DFT results

optB88-vdW//r2SCAN+rVV10 predicts that the reaction MoO2Cl2 → MoO2Cl2* (between the inhibitors) at a full inhibitor layer of benzotriazole (bound by benzotriazole → C6H4N3* + ½ H2; 5.0 per nm²), less one molecule per cell, on bare TiN(100) slab (1.78 nm² cell) (remark: not checked against measurements) has an adsorbed-product state energy with respect to the isolated reactants of -1.77 eV.
transition-state theory on optB88-vdW//r2SCAN+rVV10 predicts that the reaction O-[C4H12NSi]* + MoF6 → O-MoF5* + [C4H12NSi]F at a full inhibitor layer of bis(dimethylamino)dimethylsilane (bound by SiMe2(NMe2)2 + H* → SiC4H12N* + C2H7N; 1.8 per nm²), less one molecule per cell, on amorphous Al2O3 with 7.2 OH per nm² (1.11 nm² cell, gas at 10 Pa) (remark: not checked against measurements; from a constrained structure, not a true saddle; one patch of a glass that a learned potential made; other bonds change too; the slab has a lower form; with estimated vibrations) has a log₁₀ of the net reaction rate per surface site (s⁻¹) at 250 °C, side reactions ignored of -0.6, a log₁₀ of the net reaction rate per surface site (s⁻¹) at 400 °C, side reactions ignored of -0.6 and a log₁₀ of the net reaction rate per surface site (s⁻¹) at 550 °C, side reactions ignored of -0.7.